optB86b-vdW gives TiNi2Al9 in P-1 (remark: doubtful: it includes the strain energy of another functional's geometry) an E_mix (ref. NiAl3 and TiAl3, both C2/m) of 55.57 meV per atom.